Calculated properties

Formula; Space group; System; Theory; Calculated band gap Eg [eV]
LiZr; P4/nmm; -; PBEsol; 0.00
Li2HOI; Pnma; (001) surface, 13.2 Å film; HSE06; 4.77